DFT results

* HfScW2VMo [Cm]: GGA-PBEsol atomic volume 17.3 Å3/atom
* AlBP2 [P3m1], Ge substituting for B (site 3 of 3), 1 in 9: GGA-PBEsol (remark: doubtful) net spin magnetisation per cell 0.119 Bohr magnetons, max. atomic spin moment m_s 0.017 Bohr magnetons
* GaS, neutral S-on-Ga antisite in a sheet, 36-atom cell: DFT-LDA max. atomic spin moment m_s 0.492 Bohr magnetons
* SnTi3O8 [Immm, orthorhombic]: HSE computed largest energy gap near the Fermi level 3.309 eV, computed HOMO-LUMO energy gap ΔE_HL 3.309 eV